First-principles data

## NaTlAg2Te2 (space group P-3m1), on the lattice of NaTlAu2Te2
TM results
calculated electronic band gap: 0.44 eV

## orthorhombic SnTi2GeO8 (space group Cmmm, #65)
evGW0@r2SCAN results
calculated electronic band gap: 3.56 eV

## rhombohedral Ga3In2Sb5 (space group R3m, #160)
r2SCANh results
calculated electronic band gap: 0.26 eV
lab value: Ga0.6In0.4Sb (alloy, F-43m): band gap = 0.4 eV (polycrystal, 300 K, electrical and optical)

## rhombohedral TlRb2NaF6 (space group R-3, #148)
TM results
calculated electronic band gap: 3.85 eV